Calculated properties

According to LAK on r²SCAN geometries, a hydroxyl's O at interstitial H (charge +1) in amorphous InGaZnO_x (In/Ga/Zn molar ratio 2/3/1) (remark: such values missed their lab check; a learned potential made the glass; some sites aren't minima in HSE06; some sites include a lasting rearrangement of the glass) has a size of the quadrupole coupling C_Q of ¹⁷O (mean over the 6 sites where it's bonded to 3 In) of 5.45 MHz, a size of the quadrupole coupling C_Q of ¹⁷O (mean over the 9 sites where it's bonded to 1 In and 1 Ga) of 6.32 MHz, a size of the quadrupole coupling C_Q of ¹⁷O (mean over the 3 sites where it's bonded to 1 In and 2 Ga) of 4.94 MHz and a size of the quadrupole coupling C_Q of ¹⁷O (mean over the 4 sites where it's bonded to 1 In, 1 Ga and 1 Zn) of 5.54 MHz. At the r2SCAN meta-GGA level, a hydroxyl's O at an O vacancy holding two H (charge +2) in amorphous Ga2O3 (remark: such values missed their lab check; a learned potential made the glass) shows a size of the quadrupole coupling C_Q of ¹⁷O (mean over 8 sites) of 6.08 MHz, a size of the quadrupole coupling C_Q of ¹⁷O (lowest of 8 sites) of 4.71 MHz, a size of the quadrupole coupling C_Q of ¹⁷O (highest of 8 sites) of 7.91 MHz and a scatter (1σ) of the size of the quadrupole coupling C_Q of ¹⁷O (over 8 sites) of 1.21 MHz. According to HSE06 on r²SCAN geometries, the O atom (of those within 4 Å) whose 1s level changes most at an O vacancy holding one H (charge -1; with two electrons trapped on metals) in amorphous Ga-Zn-O with Ga:Zn = 1:1 (remark: such values missed their lab check; a learned potential made the glass; some sites may ionize in a larger cell; some sites aren't minima in HSE06; some sites include a lasting rearrangement of the glass) has a size of the quadrupole coupling C_Q of ¹⁷O (mean over the 3 sites where it's bonded to 3 Ga) of 5.15 MHz and a size of the quadrupole coupling C_Q of ¹⁷O (mean over the 7 sites where it's bonded to 1 Ga and 2 Zn) of 4.87 MHz.